Q: What does DFT-PBEsol give for MgSSeTeZn₂ in No. 8?
A: The minimum optical phonon frequency ω_min at the Γ point (imaginary modes negative) is 39.32 cm^-1.

Task: estimate the DFT (r2SCAN) result for MnOsAl in P4/nmm (-1% uniaxial strain along [100]).
Answer: minimum optical phonon frequency ω_min at the Γ point (imaginary modes negative) 128.6 cm^-1

Q: What does DFT-PBEsol give for Al₂As₂GaInSb₂ in No. 8?
A: The minimum optical phonon frequency ω_min at the Γ point (imaginary modes negative) is 33.93 cm^-1.

Q: What does PET-OMat-S (machine-learned potential) give for Mg₂Na₂PSb in No. 99?
A: The minimum optical phonon frequency ω_min at the Γ point (imaginary modes negative) is 63.91 cm^-1.

Q: What does DFT-PBEsol give for Al₆Mg₂Zn in No. 12?
A: The minimum optical phonon frequency ω_min at the Γ point (imaginary modes negative) is 62.76 cm^-1.

Task: estimate the SevenNet-0 (machine-learned potential) result for Ga₂LuZn in No. 123.
Answer: minimum optical phonon frequency ω_min at the Γ point (imaginary modes negative) 45.31 cm^-1

Task: estimate the PET-MAD-S 1.6 (machine-learned potential) result for CuO in No. 131.
Answer: minimum optical phonon frequency ω_min at the Γ point (imaginary modes negative) 170.8 cm^-1

Task: estimate the PET-OMat-S (machine-learned potential) result for CsH₂RbS₂ in No. 6.
Answer: minimum optical phonon frequency ω_min at the Γ point (imaginary modes negative) 34.46 cm^-1

Task: estimate the DFT (r2SCAN) result for Al₃In₂P₂Sb₃ in No. 160 (at 2 GPa).
Answer: minimum optical phonon frequency ω_min at the Γ point (imaginary modes negative) 29.72 cm^-1

Task: estimate the DFT-PBEsol result for F₅Fr₂NbO in No. 107 (-4.5% uniaxial strain along [100], other dimensions held).
Answer: minimum optical phonon frequency ω_min at the Γ point (imaginary modes negative) 33.58 cm^-1, one-third of the trace of the high-frequency dielectric tensor 2.427 and polarization-averaged long-wavelength refractive index 1.558

Q: What does DFT-PBEsol give for As₂PdTi₆ in No. 189?
A: The minimum optical phonon frequency ω_min at the Γ point (imaginary modes negative) is 126.4 cm^-1, the phonon-limited basal-plane resistivity at 300 K is 108.7 micro-ohm cm, the phonon contribution to the c-axis resistivity at 300 K is 28.32 micro-ohm cm, the electron-phonon coupling strength λ is 0.473 and the electron mean free path at 300 K is 2.719 nm.

Task: estimate the DFT (r2SCAN) result for InAl3AsP3 in Amm2.
Answer: minimum optical phonon frequency ω_min at the Γ point (imaginary modes negative) 62.12 cm^-1, average lattice thermal conductivity at 300 K 31.30 W/m·K and average lattice thermal conductivity of the isotopically pure crystal at 300 K 31.35 W/m·K

Task: estimate the AM05 result for Br₂IK in No. 166.
Answer: minimum optical phonon frequency ω_min at the Γ point (imaginary modes negative) 18.54 cm^-1

Task: estimate the PET-OMat-S (machine-learned potential) result for C₂GeSiW₄ in No. 187.
Answer: minimum optical phonon frequency ω_min at the Γ point (imaginary modes negative) 55.99 cm^-1

Task: estimate the PBEsol+D3 result for AsCsNa₂ in No. 225.
Answer: minimum optical phonon frequency ω_min at the Γ point (imaginary modes negative) 59.96 cm^-1

Q: What does DFT-PBEsol give for Hf₂NZn in No. 166 (+2.4% biaxial strain in the (0001) plane)?
A: The minimum optical phonon frequency ω_min at the Γ point (imaginary modes negative) is 113.4 cm^-1.

Task: estimate the DFT (LDA) result for Ac₂H₄S in No. 166.
Answer: minimum optical phonon frequency ω_min at the Γ point (imaginary modes negative) 66.72 cm^-1

Task: estimate the PET-OMat-S (machine-learned potential) result for ReRh₂ in No. 63 (at 5 GPa).
Answer: minimum optical phonon frequency ω_min at the Γ point (imaginary modes negative) 93.18 cm^-1

Task: estimate the DFT (r2SCAN) result for AlN₂Sc in No. 31.
Answer: minimum optical phonon frequency ω_min at the Γ point (imaginary modes negative) 173.0 cm^-1, average lattice thermal conductivity at 300 K 51.73 W/m·K and average lattice thermal conductivity of the isotopically pure crystal at 300 K 51.76 W/m·K

Q: What does DFT-PBEsol give for Ti6Si2C in P-62m?
A: The minimum optical phonon frequency ω_min at the Γ point (imaginary modes negative) is 184.6 cm^-1, the phonon-limited basal-plane resistivity at 300 K is 54.75 micro-ohm cm, the phonon contribution to the c-axis resistivity at 300 K is 8.255 micro-ohm cm, the electron-phonon coupling strength λ is 0.151 and the electron mean free path at 300 K is 10.83 nm.

Task: estimate the hybrid DFT (HSE06) result for TiMo6 in R-3m.
Answer: minimum optical phonon frequency ω_min at the Γ point (imaginary modes negative) 182.5 cm^-1

Task: estimate the DFT (r2SCAN) result for Fe₂MnNi in No. 139 (+2% biaxial strain in the (001) plane) (remark: doubtful: it relaxed to a cell whose proportions differ from the given one's by over 8%).
Answer: minimum optical phonon frequency ω_min at the Γ point (imaginary modes negative) 173.3 cm^-1

Task: estimate the DFT (r2SCAN) result for AlLiMoOs in No. 216 (+2.4% biaxial strain in the (001) plane).
Answer: minimum optical phonon frequency ω_min at the Γ point (imaginary modes negative) 168.7 cm^-1

Q: What does SevenNet-l3i5 (machine-learned potential) give for Al₆As₃GaP₄ in No. 160?
A: The minimum optical phonon frequency ω_min at the Γ point (imaginary modes negative) is 40.92 cm^-1.